Relaxed structures from a DFT study of interstitial Be at the Frank partial of interstitial type in Si (Fd-3m)

They can include metastable forms and reference structures, such as a clean host or a free molecule. Learned potentials proposed many of the starting structures, and made any amorphous part.

The defect in the dipole's cell (BeSi624), relaxed in r2SCAN:
625
Lattice="20.0514 -20.3168 -0.0005 20.2121 20.3168 -0.0013 0 0 15.3992" pbc="T T T"
Si 25.357 -12.405 0.021
Si 18.642 -9.768 0.017
Si 14.144 -9.121 0
Si 20.888 -9.033 0.039
Si 14.148 -6.741 0.041
Si 28.051 3.292 0.025
Si 25.572 6.812 0.032
Si 18.804 9.021 0.039
Si 25.584 9.201 -0.003
Si 21.051 9.774 0.015
Si 14.337 12.393 0.024
Si 25.372 -10.065 0.06
Si 27.658 -9.542 0.107
Si 27.652 -7.163 0.124
Si 20.904 -6.689 0.081
Si 29.923 -6.602 0.136
Si 23.176 -6.025 0.104
Si 16.381 -5.884 0.067
Si 23.203 -3.666 0.142
Si 16.391 -3.508 0.119
Si 11.801 -2.806 0.12
Si 18.668 -2.735 0.131
Si 21.053 2.751 0.127
Si 23.333 3.536 0.112
Si 16.461 3.602 0.141
Si 23.343 5.919 0.062
Si 16.503 5.978 0.101
Si 9.781 6.551 0.134
Si 18.782 6.669 0.078
Si 12.047 7.128 0.121
Si 12.045 9.507 0.106
Si 14.326 10.049 0.061
Si 29.934 -4.218 0.186
Si 25.471 -2.987 0.174
Si 18.718 -0.364 0.195
Si 20.994 0.378 0.196
Si 14.173 2.891 0.169
Si 9.759 4.157 0.178
Si 25.429 -0.609 0.307
Si 14.178 0.472 0.281
Be 28.99 1.375 0.277
Si 11.916 -0.293 0.427
Si 27.711 -0.301 0.591
Si 8.291 -1.333 1.47
Si 31.235 1.39 1.482
Si 6.003 -1.132 1.594
Si 33.565 1.17 1.578
Si 19.729 -19.146 1.749
Si 35.812 -1.929 1.739
Si 33.694 -1.094 1.677
Si 5.943 1.128 1.651
Si 3.832 1.954 1.736
Si 37.793 1.982 1.732
Si 22.074 18.353 1.73
Si 19.926 19.161 1.748
Si 17.557 -15.994 1.833
Si 6.382 -4.755 1.839
Si 8.502 -3.626 1.839
Si 31.184 3.734 1.812
Si 33.322 4.813 1.834
Si 22.124 16.012 1.833
Si 24.116 -16.065 1.868
Si 19.752 -15.207 1.852
Si 26.443 -13.261 1.946
Si 13.092 -13.175 1.863
Si 19.751 -12.877 1.896
Si 15.275 -12.217 1.887
Si 21.986 -12.156 1.92
Si 15.279 -9.86 1.924
Si 10.816 -9.545 1.89
Si 17.507 -9.014 1.947
Si 10.858 -7.172 1.888
Si 33.325 -4.743 1.905
Si 35.613 -4.236 1.871
Si 6.361 4.733 1.898
Si 28.853 7.264 1.882
Si 22.201 9.036 1.943
Si 28.888 9.633 1.894
Si 24.425 9.904 1.92
Si 17.705 12.154 1.92
Si 24.43 12.259 1.884
Si 19.938 12.886 1.896
Si 26.613 13.238 1.863
Si 19.93 15.218 1.853
Si 28.743 -10.457 2.036
Si 22.005 -9.824 1.962
Si 24.281 -9.208 1.99
Si 31.008 -7.527 2.049
Si 24.298 -6.85 2.028
Si 17.521 -6.653 1.99
Si 12.982 -6.018 1.971
Si 19.782 -5.886 2.01
Si 12.97 -3.585 2.036
Si 24.519 2.747 2.019
Si 19.897 3.529 2.047
Si 26.776 3.669 1.997
Si 19.927 5.894 2.006
Si 26.729 6.091 1.971
Si 13.115 6.198 2.05
Si 22.189 6.672 1.983
Si 15.395 6.822 2.023
Si 8.696 7.483 2.045
Si 15.415 9.185 1.988
Si 17.689 9.818 1.961
Si 10.962 10.417 2.035
Si 13.253 13.246 1.95
Si 26.579 -6.245 2.058
Si 26.605 -3.847 2.095
Si 19.814 -3.521 2.054
Si 22.101 -2.8 2.071
Si 15.232 -2.732 2.052
Si 22.124 -0.416 2.131
Si 17.576 0.422 2.127
Si 17.607 2.798 2.068
Si 10.796 3.152 2.137
Si 13.076 3.794 2.085
Si 28.915 -3.336 2.215
Si 15.309 -0.339 2.179
Si 24.389 0.341 2.185
Si 10.876 0.717 2.428
Si 28.816 -0.992 2.565
Si 8.82 -0.065 3.333
Si 30.82 0.047 3.34
Si 5.024 -1.92 3.541
Si 34.594 1.949 3.524
Si 32.514 -1.596 3.599
Si 2.868 -1.155 3.644
Si 36.758 1.175 3.631
Si 7.145 1.597 3.571
Si 20.743 -18.344 3.678
Si 36.821 -1.138 3.663
Si 2.83 1.156 3.661
Si 18.91 18.359 3.676
Si 20.827 -16.004 3.773
Si 23.045 -15.27 3.796
Si 16.468 -15.225 3.764
Si 23.076 -12.958 3.841
Si 16.434 -12.902 3.807
Si 18.646 -12.1 3.826
Si 11.96 -10.214 3.814
Si 9.708 -6.522 3.803
Si 5.176 -4.207 3.754
Si 9.726 -4.136 3.788
Si 32.242 -3.891 3.828
Si 7.446 3.878 3.82
Si 29.971 4.189 3.778
Si 34.509 4.242 3.751
Si 29.996 6.584 3.792
Si 32.13 7.739 3.792
Si 27.741 10.28 3.818
Si 21.051 12.114 3.824
Si 27.783 12.639 3.796
Si 23.261 12.929 3.805
Si 16.614 12.96 3.841
Si 23.221 15.25 3.764
Si 16.637 15.276 3.796
Si 18.851 16.015 3.773
Si 25.357 -12.408 3.872
Si 25.372 -10.068 3.913
Si 18.651 -9.759 3.869
Si 14.121 -9.154 3.853
Si 20.899 -9.016 3.891
Si 14.136 -6.763 3.892
Si 20.922 -6.666 3.932
Si 16.371 -5.896 3.919
Si 27.916 2.813 3.923
Si 23.349 3.526 3.945
Si 23.346 5.913 3.908
Si 18.783 6.668 3.927
Si 25.57 6.819 3.888
Si 18.803 9.02 3.888
Si 25.582 9.207 3.853
Si 21.051 9.773 3.865
Si 14.327 10.048 3.912
Si 14.338 12.392 3.876
Si 27.657 -9.546 3.959
Si 27.656 -7.169 3.98
Si 29.936 -6.644 4.016
Si 23.201 -5.984 3.954
Si 23.242 -3.608 3.994
Si 16.384 -3.517 3.97
Si 25.529 -2.909 4.024
Si 11.801 -2.805 3.971
Si 18.662 -2.74 3.982
Si 18.713 -0.367 4.046
Si 20.988 0.375 4.046
Si 21.06 2.749 3.97
Si 14.173 2.89 4.019
Si 16.461 3.602 3.99
Si 9.76 4.157 4.028
Si 16.504 5.977 3.951
Si 9.781 6.551 3.985
Si 12.047 7.128 3.972
Si 12.045 9.507 3.959
Si 29.954 -4.278 4.088
Si 25.517 -0.485 4.134
Si 14.178 0.472 4.132
Si 11.915 -0.293 4.278
Si 27.786 0.251 4.288
Si 8.289 -1.331 5.32
Si 31.36 1.344 5.325
Si 6.001 -1.131 5.443
Si 33.651 1.15 5.445
Si 33.725 -1.113 5.517
Si 5.943 1.129 5.5
Si 19.717 -19.145 5.592
Si 35.833 -1.947 5.592
Si 3.831 1.954 5.587
Si 37.777 1.981 5.57
Si 22.07 18.356 5.578
Si 19.921 19.162 5.597
Si 24.116 -16.066 5.718
Si 17.558 -15.994 5.683
Si 19.753 -15.206 5.702
Si 13.082 -13.199 5.713
Si 19.755 -12.875 5.746
Si 15.266 -12.226 5.735
Si 10.811 -9.561 5.738
Si 10.857 -7.183 5.736
Si 6.38 -4.752 5.69
Si 35.623 -4.249 5.723
Si 8.5 -3.624 5.689
Si 31.187 3.651 5.677
Si 6.361 4.732 5.749
Si 33.304 4.79 5.683
Si 28.844 7.226 5.728
Si 28.889 9.607 5.735
Si 24.428 12.261 5.736
Si 19.937 12.886 5.744
Si 26.609 13.241 5.715
Si 19.93 15.218 5.701
Si 22.121 16.016 5.68
Si 26.444 -13.262 5.796
Si 21.99 -12.15 5.769
Si 15.276 -9.869 5.773
Si 22.012 -9.816 5.812
Si 24.288 -9.194 5.838
Si 17.504 -9.017 5.796
Si 17.521 -6.656 5.839
Si 12.979 -6.024 5.82
Si 33.332 -4.74 5.754
Si 26.729 6.047 5.802
Si 22.19 6.667 5.83
Si 22.2 9.032 5.792
Si 15.415 9.184 5.838
Si 17.688 9.818 5.81
Si 24.422 9.905 5.773
Si 17.705 12.154 5.768
Si 13.255 13.249 5.802
Si 28.745 -10.459 5.887
Si 31.014 -7.544 5.921
Si 24.309 -6.831 5.875
Si 26.591 -6.219 5.903
Si 19.784 -5.884 5.859
Si 26.623 -3.811 5.94
Si 12.968 -3.589 5.886
Si 19.815 -3.521 5.902
Si 22.103 -2.793 5.921
Si 15.23 -2.735 5.902
Si 24.484 2.743 5.889
Si 17.609 2.797 5.916
Si 19.901 3.528 5.893
Si 26.747 3.596 5.853
Si 13.078 3.792 5.934
Si 19.927 5.892 5.855
Si 13.116 6.195 5.899
Si 15.395 6.821 5.873
Si 8.697 7.482 5.895
Si 10.966 10.405 5.898
Si 28.903 -3.184 6.001
Si 22.129 -0.416 5.977
Si 15.308 -0.34 6.029
Si 24.396 0.345 6.029
Si 17.575 0.421 5.977
Si 10.796 3.151 5.987
Si 28.811 -0.74 6.298
Si 10.876 0.717 6.278
Si 8.819 -0.063 7.182
Si 30.852 0.074 7.197
Si 5.019 -1.915 7.39
Si 32.527 -1.587 7.439
Si 7.142 1.596 7.422
Si 34.632 1.942 7.393
Si 20.735 -18.343 7.523
Si 2.862 -1.155 7.495
Si 36.828 -1.141 7.516
Si 2.823 1.157 7.508
Si 36.787 1.173 7.494
Si 18.915 18.356 7.53
Si 20.829 -16.002 7.621
Si 23.047 -15.267 7.645
Si 16.464 -15.225 7.612
Si 9.707 -6.528 7.649
Si 5.172 -4.202 7.603
Si 9.725 -4.139 7.636
Si 29.967 4.174 7.625
Si 34.507 4.234 7.597
Si 29.991 6.569 7.643
Si 32.125 7.731 7.639
Si 27.783 12.628 7.64
Si 16.643 15.27 7.649
Si 23.217 15.256 7.611
Si 18.856 16.013 7.624
Si 23.08 -12.955 7.69
Si 16.433 -12.903 7.654
Si 25.36 -12.401 7.721
Si 18.646 -12.099 7.674
Si 11.958 -10.221 7.662
Si 18.652 -9.759 7.717
Si 14.119 -9.158 7.7
Si 20.9 -9.013 7.739
Si 14.136 -6.766 7.741
Si 32.245 -3.877 7.673
Si 7.445 3.877 7.67
Si 25.574 6.789 7.728
Si 18.802 9.02 7.738
Si 25.584 9.187 7.693
Si 21.049 9.772 7.713
Si 27.741 10.264 7.659
Si 21.049 12.114 7.673
Si 14.341 12.392 7.726
Si 23.255 12.937 7.651
Si 16.617 12.955 7.694
Si 25.376 -10.059 7.76
Si 27.662 -9.535 7.806
Si 27.658 -7.153 7.825
Si 20.925 -6.662 7.78
Si 29.923 -6.577 7.842
Si 23.205 -5.978 7.803
Si 16.372 -5.897 7.767
Si 23.247 -3.601 7.844
Si 16.385 -3.517 7.819
Si 11.799 -2.807 7.82
Si 18.664 -2.739 7.831
Si 21.05 2.748 7.826
Si 27.901 2.825 7.804
Si 23.33 3.529 7.811
Si 16.464 3.601 7.84
Si 23.34 5.911 7.76
Si 16.504 5.976 7.801
Si 9.782 6.549 7.835
Si 18.782 6.667 7.777
Si 12.05 7.119 7.824
Si 12.05 9.493 7.812
Si 14.328 10.048 7.762
Si 29.937 -4.177 7.893
Si 25.533 -2.895 7.873
Si 18.716 -0.367 7.894
Si 20.992 0.375 7.895
Si 14.175 2.89 7.869
Si 9.759 4.155 7.878
Si 25.52 -0.471 7.986
Si 14.178 0.471 7.982
Si 11.915 -0.294 8.128
Si 27.778 0.296 8.144
Si 8.289 -1.331 9.168
Si 31.37 1.36 9.18
Si 6 -1.131 9.293
Si 33.658 1.152 9.3
Si 19.73 -19.146 9.448
Si 35.828 -1.945 9.443
Si 33.719 -1.11 9.372
Si 5.938 1.129 9.351
Si 3.824 1.954 9.436
Si 37.795 1.982 9.43
Si 22.071 18.354 9.433
Si 17.562 -15.993 9.529
Si 19.756 -15.204 9.549
Si 6.379 -4.751 9.534
Si 8.499 -3.623 9.536
Si 31.19 3.663 9.529
Si 33.308 4.794 9.53
Si 22.123 16.014 9.534
Si 19.922 19.16 9.453
Si 24.116 -16.066 9.568
Si 26.443 -13.261 9.644
Si 13.085 -13.196 9.559
Si 19.758 -12.873 9.593
Si 15.268 -12.224 9.582
Si 21.992 -12.149 9.617
Si 15.277 -9.867 9.621
Si 10.811 -9.559 9.585
Si 17.506 -9.016 9.644
Si 10.857 -7.182 9.582
Si 33.331 -4.736 9.599
Si 35.623 -4.247 9.57
Si 6.361 4.732 9.598
Si 28.844 7.228 9.577
Si 22.198 9.034 9.641
Si 28.889 9.609 9.581
Si 24.418 9.912 9.605
Si 17.707 12.153 9.622
Si 24.425 12.266 9.574
Si 19.939 12.885 9.596
Si 26.608 13.243 9.556
Si 13.254 13.252 9.648
Si 19.932 15.217 9.554
Si 28.744 -10.456 9.733
Si 22.013 -9.814 9.66
Si 24.289 -9.191 9.686
Si 31.009 -7.527 9.738
Si 24.31 -6.828 9.724
Si 17.522 -6.655 9.687
Si 12.98 -6.024 9.668
Si 19.785 -5.883 9.708
Si 12.969 -3.589 9.734
Si 24.482 2.747 9.748
Si 26.74 3.611 9.723
Si 19.925 5.893 9.705
Si 26.726 6.059 9.661
Si 22.187 6.67 9.682
Si 15.396 6.821 9.723
Si 8.697 7.483 9.743
Si 15.416 9.184 9.688
Si 17.69 9.817 9.662
Si 10.963 10.417 9.731
Si 26.591 -6.214 9.752
Si 26.625 -3.805 9.789
Si 19.817 -3.52 9.751
Si 22.105 -2.792 9.772
Si 15.231 -2.735 9.75
Si 22.13 -0.414 9.829
Si 17.578 0.421 9.827
Si 17.609 2.797 9.769
Si 10.796 3.151 9.837
Si 19.9 3.528 9.75
Si 13.078 3.791 9.785
Si 13.117 6.193 9.752
Si 28.903 -3.164 9.852
Si 15.31 -0.34 9.879
Si 24.395 0.348 9.884
Si 10.875 0.716 10.127
Si 28.801 -0.717 10.162
Si 8.819 -0.065 11.031
Si 30.846 0.098 11.051
Si 5.023 -1.92 11.241
Si 34.636 1.95 11.244
Si 32.507 -1.582 11.288
Si 2.867 -1.155 11.347
Si 36.788 1.173 11.346
Si 7.142 1.597 11.269
Si 20.737 -18.344 11.382
Si 36.819 -1.14 11.37
Si 2.826 1.156 11.364
Si 34.519 4.244 11.442
Si 18.908 18.356 11.384
Si 20.827 -16.003 11.471
Si 23.045 -15.269 11.495
Si 16.474 -15.221 11.458
Si 23.077 -12.957 11.539
Si 16.439 -12.899 11.5
Si 18.65 -12.097 11.521
Si 11.96 -10.213 11.51
Si 14.122 -9.153 11.548
Si 7.57 -7.673 11.485
Si 9.708 -6.52 11.495
Si 5.176 -4.207 11.453
Si 9.725 -4.134 11.483
Si 32.245 -3.878 11.519
Si 7.446 3.878 11.519
Si 29.974 4.191 11.476
Si 29.996 6.586 11.493
Si 32.131 7.741 11.485
Si 25.575 9.222 11.53
Si 27.739 10.285 11.498
Si 21.051 12.114 11.524
Si 23.262 12.928 11.503
Si 16.614 12.958 11.543
Si 23.221 15.249 11.463
Si 16.64 15.273 11.499
Si 18.854 16.013 11.474
Si 25.358 -12.405 11.569
Si 25.373 -10.064 11.608
Si 18.654 -9.757 11.565
Si 20.901 -9.014 11.588
Si 14.137 -6.763 11.589
Si 20.924 -6.664 11.629
Si 16.372 -5.895 11.615
Si 23.341 5.919 11.612
Si 18.783 6.668 11.628
Si 25.558 6.842 11.56
Si 18.804 9.02 11.589
Si 21.051 9.773 11.564
Si 14.326 10.049 11.611
Si 14.338 12.394 11.573
Si 27.658 -9.54 11.654
Si 27.655 -7.162 11.67
Si 29.926 -6.608 11.672
Si 23.203 -5.981 11.652
Si 29.944 -4.227 11.71
Si 23.244 -3.605 11.694
Si 16.385 -3.516 11.668
Si 25.531 -2.904 11.725
Si 11.801 -2.805 11.668
Si 18.663 -2.739 11.679
Si 18.719 -0.366 11.746
Si 20.997 0.375 11.75
Si 21.057 2.75 11.682
Si 27.904 2.842 11.668
Si 14.174 2.89 11.719
Si 23.342 3.531 11.674
Si 16.461 3.601 11.691
Si 9.76 4.156 11.727
Si 16.504 5.977 11.651
Si 9.781 6.551 11.683
Si 12.047 7.129 11.671
Si 12.045 9.508 11.655
Si 25.512 -0.48 11.839
Si 14.179 0.471 11.831
Si 11.916 -0.293 11.976
Si 27.761 0.284 12.026
Si 8.291 -1.332 13.019
Si 31.365 1.398 13.033
Si 6.003 -1.132 13.143
Si 33.651 1.165 13.146
Si 33.698 -1.099 13.22
Si 5.943 1.128 13.201
Si 19.72 -19.145 13.304
Si 35.811 -1.939 13.297
Si 3.832 1.954 13.287
Si 37.782 1.982 13.288
Si 22.073 18.353 13.281
Si 19.924 19.161 13.301
Si 24.115 -16.065 13.418
Si 17.558 -15.992 13.381
Si 19.754 -15.206 13.4
Si 13.1 -13.175 13.403
Si 19.753 -12.875 13.444
Si 15.28 -12.215 13.427
Si 10.815 -9.542 13.431
Si 10.857 -7.17 13.43
Si 6.382 -4.755 13.388
Si 33.327 -4.738 13.447
Si 35.618 -4.244 13.42
Si 8.502 -3.625 13.387
Si 31.205 3.719 13.385
Si 6.361 4.733 13.447
Si 33.327 4.814 13.372
Si 28.849 7.275 13.417
Si 28.885 9.641 13.421
Si 24.43 12.259 13.432
Si 19.939 12.886 13.446
Si 26.613 13.238 13.41
Si 19.931 15.217 13.403
Si 22.124 16.013 13.383
Si 26.443 -13.261 13.494
Si 21.988 -12.153 13.467
Si 15.282 -9.858 13.469
Si 22.008 -9.82 13.51
Si 24.285 -9.201 13.535
Si 17.509 -9.013 13.492
Si 17.523 -6.652 13.536
Si 12.982 -6.017 13.517
Si 26.742 3.73 13.528
Si 26.712 6.13 13.477
Si 22.188 6.673 13.534
Si 22.201 9.036 13.492
Si 15.415 9.186 13.537
Si 17.689 9.819 13.512
Si 24.425 9.904 13.467
Si 17.705 12.156 13.471
Si 13.251 13.25 13.498
Si 28.743 -10.456 13.583
Si 31.005 -7.522 13.592
Si 24.303 -6.841 13.572
Si 26.586 -6.231 13.599
Si 19.784 -5.885 13.557
Si 26.62 -3.829 13.636
Si 12.97 -3.584 13.583
Si 19.815 -3.519 13.6
Si 22.102 -2.798 13.622
Si 15.233 -2.732 13.6
Si 17.607 2.798 13.618
Si 24.513 2.758 13.61
Si 19.897 3.529 13.599
Si 13.077 3.793 13.634
Si 19.927 5.894 13.556
Si 13.115 6.198 13.599
Si 15.395 6.822 13.572
Si 8.696 7.484 13.593
Si 10.961 10.42 13.584
Si 28.925 -3.253 13.655
Si 22.139 -0.414 13.684
Si 15.31 -0.339 13.728
Si 24.412 0.343 13.746
Si 17.577 0.422 13.676
Si 10.796 3.152 13.687
Si 28.771 -0.864 14.003
Si 10.877 0.717 13.977
Si 30.822 0.04 14.827
Si 8.821 -0.065 14.882
Si 5.025 -1.92 15.09
Si 7.145 1.596 15.12
Si 34.61 1.953 15.101
Si 20.743 -18.343 15.228
Si 32.516 -1.603 15.151
Si 2.868 -1.156 15.195
Si 36.821 -1.138 15.215
Si 2.83 1.155 15.211
Si 36.769 1.175 15.206
Si 18.909 18.357 15.23
Si 20.827 -16.003 15.322
Si 23.045 -15.268 15.345
Si 16.468 -15.224 15.311
Si 9.71 -6.525 15.349
Si 5.177 -4.208 15.304
Si 9.727 -4.137 15.336
Si 34.51 4.247 15.295
Si 30.066 4.468 15.308
Si 30.073 6.777 15.337
Si 32.194 7.835 15.333
Si 27.785 12.634 15.341
Si 23.221 15.25 15.313
Si 18.852 16.014 15.324
Si 23.076 -12.957 15.39
Si 16.43 -12.903 15.354
Si 18.642 -12.106 15.373
Si 11.989 -10.148 15.36
Si 32.238 -3.897 15.375
Si 7.445 3.878 15.369
Si 27.744 10.272 15.36
Si 21.051 12.115 15.374
Si 23.262 12.929 15.354
Si 16.613 12.961 15.393
Si 16.636 15.277 15.35
